A (1 0 1)-oriented surface of beta-copper tetraiodomercurate (film 10.8 angstroms in thickness) was studied in GGA-PBEsol, where its specific surface energy equals 0.13 J/m².

Within PET-MAD-S 1.6+D3(BJ) (machine-learned potential), a (1 1 0)-oriented surface of Na3Li3Cl4I2 (space group P2/m, #10) (film 10.4 angstroms in thickness) is found to have a specific surface energy of 0.44 J/m².

Within DFT-LDA, a (0 0 1)-oriented surface of B1 tantalum(IV) carbide (film 11.1 angstroms in thickness) (remark: doubtful: it includes the strain energy of another functional's geometry) is found to have a specific surface energy of 2.03 J/m². Measurements on TaC (phase not stated) find a mean surface energy of 1.29 J/m² (1373 K).

The (11-20) surface of Ga2Al3As5 (space group Cm) (8.0 Å film) was studied in DFT-LDA (remark: doubtful: it includes the strain energy of another functional's geometry), where its specific surface energy equals 0.85 J/m².

A (11-20)-oriented surface of AgHf2N3 (space group R-3m, #166) (film 9.8 angstroms in thickness) was studied in PET-OMAD-S (machine-learned potential), where its specific surface energy equals 1.83 J/m².

The (10-10) surface of Pt2Al3 (space group P-3m1) (14.6 Å film) was studied in r2SCAN+D3(BJ)-ATM, where its specific surface energy equals 2.27 J/m².

Within r2SCAN+D4, a (1 1 0)-oriented surface of zinc telluride (film 13.1 angstroms in thickness) is found to have a specific surface energy of 0.41 J/m². When it is measured, the surface energy is 0.56 J/m² ((110) face, fracture energy, fracture experiments).

A (0 1 0)-oriented surface of HfMoAs4 (space group Cm, #8) (film 8.4 angstroms in thickness) was studied in RPBE (remark: doubtful: it includes the strain energy of another functional's geometry), where its specific surface energy equals 1.29 J/m².